We ran MACE-MPA-0 (machine-learned potential) on ordered Hg0.8Zn0.2S [R3m] (-0.8% biaxial strain in the (10-10) plane) and found that its energy difference ΔE with respect to the unstrained lattice is 0.763 meV per atom and its average in-plane normal stress (+ tensile, − compressive) is -0.594 GPa.
When NiGe2 [Cmce] (+1% biaxial strain in the (001) plane) is calculated with vdW-DF-cx (remark: doubtful), the energy difference ΔE with respect to the unstrained lattice is 1.892 meV per atom.
When B2AsSb [P-4m2] (+2% biaxial strain in the (001) plane, other dimensions held) is calculated with WC, the energy difference ΔE with respect to the unstrained lattice is 10.60 meV per atom and the average in-plane normal stress (+ tensile, − compressive) is 5.008 GPa.
We ran PET-OMAD-S (machine-learned potential) on Ir5B4 [P6_3/mmc] (+3% biaxial strain in the (0001) plane, other dimensions held) and found that its energy difference ΔE with respect to the unstrained lattice is 37.05 meV per atom and its average in-plane normal stress (+ tensile, − compressive) is 17.37 GPa.